Calculated properties

At the HISS level, a Ga vacancy near the interface of pseudomorphic Al0.25Ga0.75N on GaN(0001) (1.0 Å into the GaN from interface 1, the Ga face, (0001), of GaN against Al0.25Ga0.75N, at a site bonded to 4 N) (remark: one site in one model; a metastable level in HSE06; the defect moves or rebonds away from this site; the same calculation in HSE06 missed its lab check) shows an energy of the +3/+2 transition level relative to the valence-band edge of GaN of 1.41 eV.
At the rev-vdW-DF2 level, the band of the C-O stretch of CO bonded to Ru (the higher in wavenumber of 2 such; one mode per cell) at the reacting site after the step Ru(chd)(CO)3 → Ru(chd)(CO)2* + CO (chd = 1,3-cyclohexadiene) on (101) surface of α-cristobalite SiO<sub>2</sub> with 4.9 Q³ silanols/nm² (1.6 nm² supercell) (remark: the product may have lower forms) shows an average interatomic distance in the bonds that stretch of 1.172 Å.
According to ωB97M-V/C-PCM//B3LYP-D4, the Si–Si bond-breaking reaction of NH<sub>4</sub>⁺/F⁻ with SiH<sub>2</sub>(OH)-SiH<sub>3</sub>, a cluster model for silicon, in water (associative mechanism, 3 additional explicit waters, preformed etchant complex at 1 mol/L) (remark: this method missed its lab check; in ωB97M-V/SMD it lies below a neighboring minimum, so is no barrier from that side) has a G<sub>rel</sub> of the 3rd TS (H transfer, T = 25 °C, zero at separated reactants) of 37.5 kJ/mol.
At the HSE level, a vacant indium site paired with a nitrogen dopant on an oxygen site (VIn–NO) in c-indium oxide (In site, CN = 6 (O), d<sub>avg</sub> = 2.19 Å, M = 1 μB (q = +1), 2 μB (q = 0), metastable at q = +1) (remark: one charge is never the lowest (negative U); such values missed their lab check) shows a structural relaxation energy of the q = +1 state from the atomic positions of the q = 0 state of 1.37 eV, a Huang–Rhys factor on the q = +1 potential energy surface, starting from the q = 0 structure of 50, an effective mode energy in charge state +1, one-dimensional +1/0 configuration coordinate of 24 meV and an effective mode energy in charge state 0, one-dimensional +1/0 configuration coordinate of 27 meV.
According to ωB97X-D3(BJ), the gas-phase ligand exchange Cu(P(CH3)3)(acac) + BH3 → CuH(P(CH3)3) + BH2OC(CH3)(CHC(CH3)(O)) (acac: acetylacetonate) has a bond length r(Cu–O) (reactant 1, reacting bond) of 1.99 Å, a Mayer bond order of the reacting Cu-O bond in the first reactant of 0.83, a net charge on the Cu atom in reactant 1 by Hirshfeld partitioning of 0.29 e, a d(B–H) of the reacting bond in the second reactant of 1.20 Å, a B–H Mayer bond order in the second reactant (reacting bond) of 0.98 and a boron partial charge in reactant 2 (Hirshfeld scheme) of 0.18 e.
According to r²SCAN, an O atom (bonded to 3 Ga; 3.34 Å from the defect) at interstitial H (charge -1; as a hydroxyl; nearest metals Ga at 2.5 Å, Ga at 2.6 Å, In at 2.9 Å, In at 3.1 Å and Ga at 3.3 Å) in indium gallium oxide (amorphous, 1 In per 2 Ga) (remark: not checked against measurements; a learned potential made the glass; it may ionize in a larger cell; metals trap two of the electrons, and in HSE06 such forms are almost never as stable as charge +1; without the cell's charged background, about 0.2 eV higher per unit of positive charge; with the core hole its sign may differ) has a ΔE<sub>B</sub>(O 1s, initial state) with respect to the pristine-film O average of 0.22 eV and an initial-state chemical shift of the O 1s XPS binding energy from the same atom's defect-free value of 0.01 eV.
At the r2SCAN+rVV10 level, a ferroelectric o-phase (Pca21) HfO<sub>2</sub> (111) layer between two grounded Ru (0001) contacts (6 cation planes thick, hcp Ru strained to fit the film, abrupt single-domain model, polarization counted from cubic fluorite, with 1/2 O removed and 1/2 N added for each outermost cation at its top interface, polarized toward the top interface, at the interface that the polarization points away from) (remark: not checked against measurements) shows a vertical distance between the outermost film cations and the electrode's surface plane of 2.89 Å, a buckling Δz of the first electrode plane of 0.14 Å, an areal Bader charge density of the nearer half of the electrode of 1.17 e/nm², a Bader atomic charge averaged over the film's outermost O atoms of -1.24 e and a z(outermost O) − z(outermost cations) in the film (z pointing outward) of 0.97 Å.
According to HSE06 (partly with r2SCAN force constants) + T-matrix, a hydrogen dopant on an arsenic site (HAs) in c-boron arsenide (charge-neutral defect, H displaced from the lattice site after relaxation) (remark: not checked against measurements; from a small supercell, whose images affect the defect strongly) has a lowest resonant phonon-scattering frequency, sharp or broad, from the scattering phase shifts of 7.1 THz.
According to harmonic transition-state theory on optB88-vdW//rev-vdW-DF2, the reaction SiHN(CH2CH(CH3)(O))(CH3)2* → SiN(CH2CH(CH3)(O))(CH3)2* + H* on Ni(111) (remark: the same calculation in rev-vdW-DF2 missed its lab check on barriers) has a base-10 logarithm of the forward reaction rate constant in s⁻¹ at 200 °C of 9.8, a base-10 logarithm of the forward reaction rate constant in s⁻¹ at 300 °C of 10.4, a base-10 logarithm of the forward reaction rate constant in s⁻¹ at 400 °C of 10.8 and a base-10 logarithm of the per-site reverse rate constant in s⁻¹ at 300 °C and unit coverages of 8.7.
According to ωB97M-V/SMD//B3LYP-D4, germanium-silicon bond oxidation by an aqueous etchant of H<sub>2</sub>O<sub>2</sub> plus HF in the GeH(SiH<sub>3</sub>)<sub>2</sub>-SiH<sub>3</sub> cluster used to model SiGe (1 mol dm⁻³ preassociated etchant, 3 further water molecules treated explicitly, oxidation in more than one elementary step) (remark: this method missed its lab check) has an E<sub>el</sub>(reactant complex) − E<sub>el</sub>(separated reactants) of -22.2 kJ/mol, a ΔE<sub>INT</sub> with the bond unbroken vs. separated reactants of 54.6 kJ/mol, an electronic energy of the second transition state relative to the separated reactants (Ge-O forms, Ge-Si breaks, O-O breaks and 2 H transfers) of 77.5 kJ/mol and a ΔE<sub>el</sub>(separated reactants → product complex) of -445.4 kJ/mol.
According to r2SCAN+rVV10, an unsupported (111) nanosheet comprising 5 cationic layers of orthorhombic Pbcn-Hf<sub>0.5</sub>Zr<sub>0.5</sub>O<sub>2</sub> (planes indexed in a 4.9 × 5.7 × 5.2 Å lattice, alternating hafnium and zirconium planes, NH replacing oxygen at 2 site(s) per 48 Å² on each face) (remark: not checked against measurements; it may have no barrier to the lower form; sensitive to the arrangement of H; only metastable; the k-mesh can miss a band edge) has an electron affinity (E<sub>vac</sub> − bulk E<sub>C</sub>), higher-E<sub>vac</sub> face of 1.95 eV and a bulk-referenced electron affinity (lower-vacuum-level side) of 1.82 eV.
According to DD-RSH-CAM, interstitial Al in trigonal Te (space group P3121) has an Al–Te nearest-neighbour bond length for charge -1 of 2.57 Å.
At the r²SCAN level, cubic BN (F-43m) doped with C on 3.12% of the B sites (2.7×10²¹ cm⁻³) (regular array of uncharged dopant atoms, r2SCAN-optimized cell of the undoped host, site point group 3m, spin-orbit effects omitted) (remark: not checked against measurements) shows an E<sub>V</sub>(doped) − E<sub>V</sub>(undoped) with the host cores aligned of 0.054 eV, a VBM spectral weight of 89 %, a C contribution to the valence band maximum of 0.7 %, a spin splitting at the top of the valence band (E<sub>minority</sub> − E<sub>majority</sub>) of 0.051 eV, a ΔE<sub>CBM</sub> (doped minus undoped, host cores aligned) of 0.020 eV and an unfolded spectral weight of the conduction band minimum of 89 %.
According to HSE06 ΔSCF on r2SCAN+rVV10 geometries, a surface Zr atom (bonded to 6 O, and to Cl of the adsorbate; 1.6 Å below the adsorbate-free surface's top heavy atom) beside reacted SOCl2 (split into OS (on O and Zr), HCl (with H from the slab, on Zr) and Cl (on Zr)) on monoclinic ZrO<sub>2</sub>(-111) hydroxylated to 4.5 bridged OH groups/nm² (θ = 0.75 nm⁻²) (remark: its lab check passed, but had no case like this; other products may be lower; less sure for a transition metal in a compound) has a Zr 3d5/2 BE shift from the substrate signal of -0.25 eV.
At the rev-vdW-DF2 level, the reaction Al(CH3CH(CH2)CH3)(EtCp)* → Al(CH3CH(CH2)CH3)* + (EtCp)* on Al/Ru-terminated RuAl(110) shows a d(Al–C) at the transition state for the bond being cleaved of 2.78 Å, a TS imaginary mode frequency with a frozen slab (absolute value) of 104 1/cm, a total net Bader charge of the adsorbed species in the TS geometry of 0.21 e and a ZPE(TS) − ZPE(reactant state) of 0.00 eV.
According to ωB97M-V/C-PCM//B3LYP-D4, H<sub>3</sub>PO<sub>4</sub>-promoted aqueous hydrolysis of the Si-H bond of the native-oxide-on-silicon model cluster Si(OSiH<sub>3</sub>)(SiH<sub>3</sub>)<sub>2</sub>-H (1 M etchant, 3 more waters treated explicitly, associative channel) (remark: this method missed its lab check) has a ΔG<sub>RC</sub> relative to isolated reactants (T = 25 °C) of 32.2 kJ/mol, a ΔG of TS1 for Si-O bond formation at 25 °C with respect to the separate reactants of 90.9 kJ/mol, a ΔG of the first intermediate (adduct) vs. separated reactants at 25 °C of 85.2 kJ/mol, a relative Gibbs energy of the adduct INT2 (25 °C, separated reactants as zero) of 104.1 kJ/mol, a Gibbs energy of the third transition state relative to the separated reactants (Si-H breaks and 2 H transfers, 25 °C) of 115.3 kJ/mol and a G<sub>rel</sub> of the product complex (25 °C, reference: infinitely separated reactants) of -45.6 kJ/mol.
According to r2SCAN+rVV10, the band of the Si-H stretch of SiH bonded to three Ru (one mode per cell) at the reacting site before the step SiH3* → SiH2* + H* (earlier: SiH4 dissociates at its bond to H) on clean Ru(0001) (1.0 nm² supercell) (remark: not checked against measurements; other bonds also changed, which the equation doesn't show) has an I<sub>IR</sub> per cell (E ⊥ surface) of 31 km/mol.
At the r²SCAN level, Zn on Hf's site near the interface of amorphous HfO2 on amorphous InGa3Zn2O8 (2.5 Å into the amorphous HfO2 from interface 2, at a site bonded to 6 O, Fermi level at the VBM of amorphous InGa3Zn2O8, against hcp Zn and hcp Hf) (remark: one site in one model; not converged with the cell's size; not checked against measurements) shows a defect formation energy E<sub>f</sub> for q = -1 of 9.52 eV.
According to r²SCAN, an O atom (bonded to 1 In, 1 Ga and 1 Zn; 3.22 Å from the defect) at an O vacancy (charge +2; the missing O was bonded to 1 Ga and 3 Zn; nearest metals Zn at 2.2 Å, Zn at 2.3 Å, Zn at 2.3 Å, Ga at 2.7 Å and Zn at 3.2 Å) in amorphous oxide with a metal composition of In:Ga:Zn = 1:1:2 (remark: not checked against measurements; a learned potential made the glass; without the cell's charged background, about 0.2 eV higher per unit of positive charge; with the core hole its sign may differ) has a ΔE<sub>B</sub>(O 1s, initial state) with respect to the pristine-film O average of 0.25 eV and an initial-state chemical shift of the O 1s XPS binding energy from the same atom's defect-free value of 0.34 eV.
According to LAK on r2SCAN geometries, an O atom (bonded to 2 In and 1 Ga; to 2 In and 2 Ga without the defect; 2.75 Å from the defect) at an O vacancy holding two H (charge 0; as two H on metals; the missing O was bonded to 3 Ga; nearest metals Ga at 2.1 Å, Ga at 2.3 Å, Ga at 2.9 Å, Zn at 3.0 Å and Ga at 3.2 Å) in amorphous oxide with a metal composition of In:Ga:Zn = 1:4:1 (remark: such values missed their lab check; a learned potential made the glass; includes a lasting rearrangement of the glass) has a C_Q(¹⁷O) of 4.59 MHz.
According to r2SCAN on HSE06 geometries, Ga on As's site next to Ga on As's site in zinc-blende GaAs (space group F-43m) (charge 0, spin 1, about Cs symmetry, nucleus: As with 4 Ga at 2.45 to 2.47 Å, 3.91 Å from the atom with the most spin) (remark: the ground state is unsure; the isotropic part lacks core polarization; in a test radical the isotropic part was over 25% off the all-electron value) has a ⁷⁵As isotropic hyperfine coupling constant a<sub>iso</sub> of 45.8 MHz and a ⁷⁵As anisotropic hyperfine constant b (A∥ = a + 2b) of -10.7 MHz.
According to ωB97M-V/C-PCM//B3LYP-D4, Si–O bond cleavage in Si(OH)<sub>3</sub>-OSi(OH)<sub>3</sub> (a cluster model of SiO<sub>2</sub>) by HF in aqueous solution (no added explicit water, 1 mol L⁻¹ etchant, associative reaction path) (remark: this method missed its lab check) has a ΔG‡ at 25 °C (maximum rise in G from the reactants or any prior minimum) of 100.0 kJ/mol and a log10 of the Eyring rate constant per bond (s⁻¹) at 25 °C and 1 M etchant of -4.7.
At the PBE0-D3(BJ)/SMD//B3LYP-D4 level, the splitting of Si(OSiH<sub>3</sub>)(OH)F-OSiH<sub>3</sub> (model cluster for SiO<sub>2</sub>) at its Si–O bond by the HF<sub>2</sub>⁻ anion together with the NH<sub>4</sub>⁺ cation in aqueous medium (associative mechanism, 3 additional explicit waters, preformed etchant complex at 1 mol/L) (remark: this method missed its lab check) shows a ΔG‡ at 25 °C (maximum rise in G from the reactants or any prior minimum) of 44.8 kJ/mol and a log10 k (Eyring, per bond, k in s⁻¹, 25 °C, 1 M preassociated etchant) of 4.9.
According to ωB97M-V/SMD//B3LYP-D4 with no outer waters, the aqueous [Zn(H<sub>2</sub>PO<sub>4</sub>)<sub>3</sub>(H<sub>2</sub>O)<sub>3</sub>]⁻ ion (octahedral, singlet, ligand bound by 2 phosphoryl O and 1 phosphoryl OH, protonated at coordinated phosphoryl O and phosphoryl O ×5; ligand, in any protonation state: phosphate) has an E<sub>HOMO</sub> of -10.278 eV, a LUMO energy (may be a diffuse state) of 0.481 eV, a solvation energy from a continuum solvent model of -357.1 kJ/mol and a dipole moment μ about the centre of mass of 21.26 D.
At the HSE level, a phosphorus dopant on a nitrogen site (PN) in aluminum nitride (total spin moment of 1 μB in the +1 charge state and 0 μB in the 0 charge state) shows a (+1/0) charge transition level above the VBM of 0.93 eV and a (+1/0) charge transition level below the CBM of 4.66 eV.
At the HSE06//r2SCAN+rVV10 level, the removal of one surface atom as SiH4(g) on Si(110) bearing one H per top Si atom, following adsorption of 9.6 H per nm² (surface unit cell of 1.25 nm²) (remark: not checked against measurements; a rebuilt layer, which a real surface needn't reach; an upper bound) shows a minimum removal energy over the sites sampled, any ligands coming from the surface of 1.06 eV.
At the RPBE on rescaled r2SCAN geometries level, P migration by the interstitial mechanism in NbAl3 (space group I4/mmm) (remark: not checked against measurements) shows a migration energy for three-dimensional diffusion excluding zero-point energy of 0.81 eV and a migration energy E<sub>m</sub> for three-dimensional diffusion including r2SCAN ZPE of 0.79 eV.
At the r²SCAN level, Fe<sub>i</sub> diffusion in zircon (ZrSiO<sub>4</sub>) (path: the lowest for long-range travel along one line, charge +3) (remark: the supercell may bias an open shell's anisotropy; not checked against measurements) shows a slope of migration energy vs. tensile biaxial strain in the (001) plane of -47 meV/% and a change in migration barrier per unit tensile strain, uniaxial stress along [100] of -22 meV/%.
According to HSE, an O interstitial near where Al<sub>2</sub>O<sub>3</sub> meets the (0001) face of GaN (2.2 Å into the GaN from interface 1, the Ga face, (0001), of GaN against Al2O3, bonded to 4 Ga at charge +2, bonded to 3 Ga at charge -2, Fermi level at the VBM of GaN, against O2 molecules) (remark: one site in one model; includes a wider rearrangement of the stack; the defect moves or rebonds away from this site; its depth differs with its charge; not checked against measurements) has a defect formation energy E<sub>f</sub> for q = +1 of -0.57 eV.
According to r2SCAN+rVV10//rev-vdW-DF2, the reaction Rh(C2H4)2(acac)* → Rh(CH3C(O)CHC(CH2)O)(C2H4)2* + H* on Rh(111) precovered with 5.7 NH per nm² (1.57 nm² cell, acac: acetylacetonate) (remark: the same calculation in rev-vdW-DF2 missed its lab check on clean surfaces' barriers; the barrier may be far too high, as the path may not begin at the reactant's lowest pose; the slab's lower magnetic state isn't used) has an E<sub>TS</sub> − E<sub>IS</sub>, with the adsorbed reactant as initial state of 0.68 eV.
According to r²SCAN, an O atom (bonded to 2 Ga and 1 Zn; 3.28 Å from the defect) at interstitial H (charge +1; as a hydroxyl; nearest metals Ga at 2.4 Å, Zn at 2.5 Å, Zn at 2.5 Å, Ga at 2.6 Å and Ga at 2.8 Å) in gallium zinc oxide (amorphous, 5 Ga per 1 Zn) (remark: such values missed their lab check; a learned potential made the glass; the sign means little, as η is near 1) has a C_Q(¹⁷O) of -3.70 MHz and an electric field gradient asymmetry parameter of 0.98.
At the HSE level, interstitial Mn in zinc-blende GaP (space group F-43m) (remark: a lower state may be missing; less sure for a partly filled d or f shell; this method missed its lab check) shows a (+2/+1) charge transition level above the VBM of 1.26 eV, a (+2/+1) charge transition level below the CBM of 1.00 eV, a (+1/0) charge transition level above the VBM of 1.92 eV and a (+1/0) charge transition level below the CBM of 0.34 eV.